DFT results

Mo3Ag (space group Cmmm); DFT-PBEsol; mean density of states in a window of roughly ±0.4 eV centred on E_F: 0.677 states/eV per atom
LaSc3Zn4 (space group P4/mmm); r2SCAN+D3(BJ); mean density of states in a window of roughly ±0.4 eV centred on E_F: 0.826 states/eV per atom
Hf3TiV2Ta4C10 (space group Pm); r2SCAN+SOC; mean density of states in a window of roughly ±0.4 eV centred on E_F: 0.303 states/eV per atom
Zr5N2 (space group P-1), Hf_Zr (site 2 of 3), sublattice concentration 1/20; r2SCAN+SOC; mean density of states in a window of roughly ±0.4 eV centred on E_F: 0.626 states/eV per atom
Al8C3N4 (space group R-3m), As_Al (next to 1 N), sublattice concentration 1/24; rev-vdW-DF2; mean density of states in a window of roughly ±0.4 eV centred on E_F: 0.126 states/eV per atom
Sc6Si2C (space group Fm-3m), Hf_Sc, sublattice concentration 1/24; DFT-HSE06; mean density of states in a window of roughly ±0.4 eV centred on E_F: 0.713 states/eV per atom
Hf4SeS (space group P-6m2), Zr_Hf (3-fold site), sublattice concentration 1/16; MS1; mean density of states in a window of roughly ±0.4 eV centred on E_F: 0.445 states/eV per atom
CrMn2C (space group Cmcm); DFT (LDA); mean density of states in a window of roughly ±0.4 eV centred on E_F: 0.983 states/eV per atom
ZrRhAl5 (space group P4/mmm); sX-LDA; mean density of states in a window of roughly ±0.4 eV centred on E_F: 0.278 states/eV per atom
Ir4Cu3O12 (space group Im-3), Au_Cu, sublattice concentration 1/6; optB88-vdW; mean density of states in a window of roughly ±0.4 eV centred on E_F: 0.737 states/eV per atom
TiRuP (space group P31m), Te_P (next to 6 Ru and 3 Ti), sublattice concentration 1/9; DFT-HSE06; mean density of states in a window of roughly ±0.4 eV centred on E_F: 0.357 states/eV per atom
Hf2Se3Te (space group P3m1), P_Te (site 1 of 2), sublattice concentration 1/8; rVV10; mean density of states in a window of roughly ±0.4 eV centred on E_F: 0.186 states/eV per atom
Ti4Si3Ge (space group P2/m); DFT-r2SCAN; mean density of states in a window of roughly ±0.4 eV centred on E_F: 0.533 states/eV per atom
Mo3Al2C (space group P4132); rev-vdW-DF2; mean density of states in a window of roughly ±0.4 eV centred on E_F: 0.665 states/eV per atom
TiNb2Ga4 (space group I4/mmm), W_Ti, sublattice concentration 1/4; DFT-HSE06; mean density of states in a window of roughly ±0.4 eV centred on E_F: 0.349 states/eV per atom
Ga8N3As4Sb (space group P3m1), Si_As (site 2 of 4), 8.33% Si-doped; DFT-PBEsol; mean density of states in a window of roughly ±0.4 eV centred on E_F: 0.138 states/eV per atom
HfZrSn (space group Pnma); DFT-r2SCAN; mean density of states in a window of roughly ±0.4 eV centred on E_F: 0.754 states/eV per atom
Ta4Cr2C3 (space group P3m1), W substituting for Ta (site 4 of 4), 1 in 16; r2SCAN+SOC; mean density of states in a window of roughly ±0.4 eV centred on E_F: 0.420 states/eV per atom
BaPd5 (space group P6/mmm), Ag_Pd (6-fold site), sublattice concentration 1/30; DFT-r2SCAN; mean density of states in a window of roughly ±0.4 eV centred on E_F: 0.804 states/eV per atom
Ca2Zn4InGa3 (space group P-4m2), Sn substituting for In, 1 in 4; vdW-DF2; mean density of states in a window of roughly ±0.4 eV centred on E_F: 0.349 states/eV per atom
Pd13Tl9 (space group P-3m1); GAM; mean density of states in a window of roughly ±0.4 eV centred on E_F: 0.375 states/eV per atom
Ca2TiNi3As4 (space group C222), Si_As (site 3 of 3), sublattice concentration 1/12; DFT (LDA) (remark: doubtful: the average over energy may be far from the value at the Fermi level itself, and can even change the other way); mean density of states in a window of roughly ±0.4 eV centred on E_F: 0.500 states/eV per atom
TaSe2 (space group Cmce); DFT (LDA); mean density of states in a window of roughly ±0.4 eV centred on E_F: 0.693 states/eV per atom
IrGe4 (space group P3_121), Pt_Ge (site 2 of 3), sublattice concentration 1/24; DFT-HSE06; mean density of states in a window of roughly ±0.4 eV centred on E_F: 0.203 states/eV per atom
CuZn8 (space group I4/mmm), Mg_Zn (next to 2 Cu and 10 Zn), sublattice concentration 1/24; DFT-PBEsol; mean density of states in a window of roughly ±0.4 eV centred on E_F: 0.310 states/eV per atom
MgNi2Al (space group Fm-3m); DFT-r2SCAN; mean density of states in a window of roughly ±0.4 eV centred on E_F: 0.547 states/eV per atom
TiMo2NbC4 (space group P-1), Nb_Mo⁰, periodic cell with 32 atoms; HLE17; mean density of states in a window of roughly ±0.4 eV centred on E_F: 0.364 states/eV per atom
ZrNiAuAl (space group P-6m2); DFT-r2SCAN; mean density of states in a window of roughly ±0.4 eV centred on E_F: 0.423 states/eV per atom
Ag4Al3 (space group R3), neutral Al vacancy, 28-atom cell; DFT (LDA); mean density of states in a window of roughly ±0.4 eV centred on E_F: 0.288 states/eV per atom
ScPd5In4 (space group P4/mmm), Vac_Pd⁰ (site 1 of 3), periodic cell with 40 atoms; DFT-r2SCAN; mean density of states in a window of roughly ±0.4 eV centred on E_F: 0.370 states/eV per atom
Cu2InMnSe4 (space group I-42m), Zn_In, sublattice concentration 1/4; DFT-PBEsol; mean density of states in a window of roughly ±0.4 eV centred on E_F: 0.353 states/eV per atom; electron spin polarization in an energy window around E_F: 72.11 %; total magnetic moment per cell: 15 μB; maximum atom-resolved spin moment: 3.754 μB
Mg2Pt4AlSi3 (space group P-4m2), neutral Si-on-Mg antisite, 40-atom cell; DFT-r2SCAN; mean density of states in a window of roughly ±0.4 eV centred on E_F: 0.377 states/eV per atom